Relaxed structures from a DFT study of the recoil ejection of H from the surface of initially bare Si(100), with buckled dimers (p(2×2)), then modified (added HF: 5.1 per nm²)

They can include metastable forms, forms that only their symmetry keeps from distorting, and reference structures, such as a clean host or a free molecule. Many lattices were held, and may come from another functional. Learned potentials proposed many of the starting structures, and made any amorphous part.

A slab (6 F, 22 H and 56 Si atoms), relaxed in PBEsol with the first 32 atoms held:
84
Lattice="10.8715 0 0 0 10.8715 0 0 0 24.4" pbc="T T F"
H 0.814 0.797 2.007
H 6.227 0.815 2
H 1.92 1.904 2.007
H 7.338 1.927 2
H 3.515 3.532 2.007
H 8.969 3.509 2
H 4.622 4.638 2.007
H 10.08 4.62 2
H 6.25 6.233 2.007
H 0.791 6.251 2
H 7.356 7.339 2.007
H 1.903 7.362 2
H 3.533 8.945 2
H 8.951 8.968 2.007
H 4.644 10.056 2
H 10.057 10.074 2.007
Si 0 0 2.928
Si 5.436 0 2.928
Si 2.718 2.718 2.928
Si 8.154 2.718 2.928
Si 0 5.436 2.928
Si 5.436 5.436 2.928
Si 2.718 8.154 2.928
Si 8.154 8.154 2.928
Si 4.077 1.359 4.287
Si 9.513 1.359 4.287
Si 1.359 4.077 4.287
Si 6.795 4.077 4.287
Si 4.077 6.795 4.287
Si 9.513 6.795 4.287
Si 1.359 9.513 4.287
Si 6.795 9.513 4.287
Si 8.149 0.017 5.645
Si 5.44 2.701 5.645
Si 10.85 2.726 5.645
Si 2.704 5.439 5.641
Si 8.168 5.433 5.641
Si 0.021 8.147 5.647
Si 5.43 8.172 5.641
Si 2.722 10.854 5.645
Si 1.329 1.332 6.962
Si 6.796 1.358 7.039
Si 4.05 4.052 6.963
Si 9.508 4.079 7.038
Si 1.365 6.792 7.038
Si 6.817 6.82 6.957
Si 4.078 9.512 7.038
Si 9.542 9.543 6.964
Si 5.434 5.44 8.234
Si 2.663 2.679 8.297
Si 8.198 8.198 8.293
Si 10.864 0.009 8.372
Si 8.124 2.744 8.413
Si 0.012 5.426 8.41
Si 2.758 8.119 8.414
Si 5.441 10.865 8.416
Si 4.073 1.44 9.704
Si 9.531 1.397 9.741
Si 1.408 4.045 9.732
Si 6.713 4.148 9.705
Si 4.157 6.713 9.722
Si 9.443 6.794 9.702
Si 6.811 9.433 9.727
Si 1.364 9.508 9.717
Si 4.927 3.253 10.936
Si 3.23 4.93 10.932
Si 7.635 5.923 10.929
Si 7.989 0.147 10.997
Si 5.941 7.619 10.955
Si 0.117 7.985 10.996
Si 2.845 10.801 10.997
Si 10.725 2.915 11.076
F 6.873 1.208 11.517
H 9.716 3.953 11.496
F 1.174 6.894 11.569
F 3.891 9.779 11.698
F 2.101 0.633 12.242
H 0.424 2.294 12.311
H 8.012 5.556 12.338
F 10.38 8.623 12.336
H 5.247 2.928 12.365
H 2.923 5.251 12.366
H 5.613 7.954 12.379
F 8.588 10.459 12.376

A slab (6 F, 22 H and 56 Si atoms), relaxed in RPBE with the first 32 atoms held:
84
Lattice="10.8715 0 0 0 10.8715 0 0 0 24.4" pbc="T T F"
H 0.814 0.797 2.007
H 6.227 0.815 2
H 1.92 1.904 2.007
H 7.338 1.927 2
H 3.515 3.532 2.007
H 8.969 3.509 2
H 4.622 4.638 2.007
H 10.08 4.62 2
H 6.25 6.233 2.007
H 0.791 6.251 2
H 7.356 7.339 2.007
H 1.903 7.362 2
H 3.533 8.945 2
H 8.951 8.968 2.007
H 4.644 10.056 2
H 10.057 10.074 2.007
Si 0 0 2.928
Si 5.436 0 2.928
Si 2.718 2.718 2.928
Si 8.154 2.718 2.928
Si 0 5.436 2.928
Si 5.436 5.436 2.928
Si 2.718 8.154 2.928
Si 8.154 8.154 2.928
Si 4.077 1.359 4.287
Si 9.513 1.359 4.287
Si 1.359 4.077 4.287
Si 6.795 4.077 4.287
Si 4.077 6.795 4.287
Si 9.513 6.795 4.287
Si 1.359 9.513 4.287
Si 6.795 9.513 4.287
Si 8.151 0.015 5.673
Si 5.438 2.702 5.67
Si 10.852 2.723 5.672
Si 2.706 5.437 5.668
Si 8.167 5.435 5.666
Si 0.02 8.15 5.675
Si 5.431 8.171 5.667
Si 2.721 10.855 5.673
Si 1.328 1.329 7.018
Si 4.049 4.05 7.014
Si 6.821 6.823 7.009
Si 9.545 9.545 7.022
Si 6.793 1.356 7.086
Si 9.508 4.08 7.083
Si 1.367 6.795 7.085
Si 4.079 9.512 7.087
Si 5.438 5.438 8.304
Si 2.663 2.675 8.375
Si 8.203 8.199 8.374
Si 10.866 0.009 8.461
Si 8.125 2.74 8.479
Si 0.012 5.428 8.475
Si 2.758 8.122 8.489
Si 5.441 10.862 8.491
Si 4.068 1.432 9.806
Si 9.523 1.397 9.847
Si 1.403 4.046 9.824
Si 6.714 4.147 9.792
Si 4.164 6.71 9.811
Si 9.451 6.795 9.803
Si 6.817 9.434 9.83
Si 1.368 9.505 9.832
Si 4.927 3.252 11.045
Si 3.23 4.93 11.041
Si 7.646 5.912 11.045
Si 7.981 0.151 11.138
Si 5.947 7.613 11.071
Si 0.126 7.973 11.134
Si 2.847 10.799 11.143
Si 10.704 2.936 11.19
H 9.701 3.968 11.602
F 6.858 1.218 11.657
F 1.189 6.878 11.716
F 3.894 9.777 11.865
F 2.109 0.637 12.405
H 0.38 2.342 12.44
H 8.024 5.539 12.449
H 5.229 2.952 12.479
H 2.945 5.232 12.479
H 5.625 7.935 12.496
F 10.389 8.595 12.497
F 8.564 10.472 12.542
